Simulation summary

| Compound | Symmetry | Case | measured | Theory | Remark | Result |
|---|---|---|---|---|---|---|
| Tl2Ga2AlSb5 | R3m | - | - | DFT (LDA) | doubtful: it includes the strain energy of another functional's geometry | enthalpy of formation 0.03 eV/atom |
| cadmium hafnate (CdHfO3) | Cmcm | lattice fixed to that of CaHfO3 | - | MACE-MPA-0 (machine-learned potential) | without LO-TO splitting | ω_max(Γ) 683 cm-1 |
| RuPtAgAl | F-43m | - | - | DFT-PBEsol | - | C44 93.75 GPa; VRH Poisson's ratio 0.376; longitudinal sound speed in the polycrystalline material 4.785 km/s; polycrystalline transverse sound velocity 2.132 km/s; elastic Debye temperature θ_D 293.1 K |
| Na2Be2AsP | Imma | - | - | DFT-r2SCAN | - | static k value 12.4 |
| BaSrSTe | R3m | - | - | DFT-r2SCAN | - | length of lattice vector a 4.621 angstrom; c-axis length 22.86 angstrom; density 4.532 g/cm3; mean nearest-neighbour (NN) spacing 3.203 angstrom |
| Hf2TaW2N5 | P3m1 | - | - | DFT-PBEsol | - | bulk resistivity at room temperature 38.5 μΩ-cm |
| RhPtNiAl3 | P3m1 | - | - | DFT-HSE06 | - | density of states N(E) averaged over approximately E_F ± 0.2 eV 0.387 states/eV per atom |
| Sc3HfAl2C2 | P3m1 | lattice fixed to that of Sc3HfSn2C2 | - | DFT-HSE06 | - | theoretical bandgap energy 0.00 eV |
| LuO3 | Cmcm | under biaxial strain of -2% in the (001) plane | - | DFT-HSE06 | - | cell volume per atom 11.3 Å3/atom |
| NaLiAu2Pb2Te4 | P2 | uniaxial strain ∥ [100]: -3% | - | DFT-HSE06 | - | cell volume per atom 31.0 Å3/atom |
| alpha-lead monoxide | P4/nmm | - | band gap 1.9 eV (tetragonal, indirect) | rev-vdW-DF2 | - | theoretical bandgap energy 1.31 eV |
| Be2HgZnTe4 | Pmm2 | - | - | DFT-PBEsol | - | enthalpy of formation -0.27 eV/atom |